First-principles data

Within EAM (force field), NiCu4 intermetallic [#87] is found to have a lowest optical-branch frequency at the BZ center (negative for an imaginary mode) of 154.9 cm^-1.

BCTa2 [#187] was studied in HSE06, where its near-Fermi-level density of states (DOS, window half-width ≈ 0.2 eV) equals 0.207 states/eV per atom and its avg. Fermi velocity v_F equals 6.895 10⁵ m/s.

Ca4GeTe5 [#139] was studied in PET-OMAD-S (machine-learned potential), where its lowest optical-branch frequency at the BZ center (negative for an imaginary mode) equals -97.12 cm^-1.

Ni2CuIn intermetallic [#123] was studied in PBEsol, where its lowest optical-branch frequency at the BZ center (negative for an imaginary mode) equals 125.7 cm^-1.

C5HfSi2Ta2 [#156] was studied in r²SCAN+SOC, where its near-Fermi-level density of states (DOS, window half-width ≈ 0.2 eV) equals 0.260 states/eV per atom.

Within PBEsol, Al2Ga3P2Sb3 [#160] (+1% (0001) biaxial strain, out-of-plane dimension fixed) is found to have a lowest optical-branch frequency at the BZ center (negative for an imaginary mode) of 35.05 cm^-1.

Hf8Pd intermetallic [#139] (at p = 3 GPa) was studied in BLYP, where its near-Fermi-level density of states (DOS, window half-width ≈ 0.2 eV) equals 1.408 states/eV per atom.

Hf4Cr intermetallic [#87] was studied in OFR2 (remark: doubtful: it includes the strain energy of another functional's geometry), where its formation energy from the elements equals 0.10 eV atom⁻¹.

O6SbScSr2 [#87] ((110)-plane biaxial strain: -0.8%) was studied in MACE-MPA-0 (machine-learned potential), where its strain energy equals 1.729 meV per atom and its mean in-plane normal stress in the tension-positive convention equals -2.619 GPa.

Within rigid-ion Morse (force field), O7Si2SrTi [#63] is found to have a volume per atom of 12.3 Å3/atom.

calcium bismuth titanium oxide (CaBi2TiO6) [#146] was studied in r²SCAN+D3(BJ)-ATM, where its average electronic part of the relative permittivity equals 5.667, its long-wavelength refractive index n_∞ averaged over polarisation directions equals 2.381 and its extraordinary minus ordinary refractive index equals -0.133.

GaInPSb [#156] was studied in LAK, where its near-Fermi-level density of states (DOS, window half-width ≈ 0.2 eV) equals 0.096 states/eV per atom.

TlSb2O4Br [P4/mmm] was studied in r²SCAN+D4, where its volume per atom equals 16.2 Å3/atom.

TaRhNi2 intermetallic [#123] was studied in TM, where its formation energy from the elements equals -0.43 eV atom⁻¹.

CaAg3Ga2 intermetallic [#65] was studied in HSE06, where its lowest optical-branch frequency at the BZ center (negative for an imaginary mode) equals 50.01 cm^-1.

HfSnO4 [Cmmm] was studied in PBEsol, where its volume per atom equals 12.3 Å3/atom.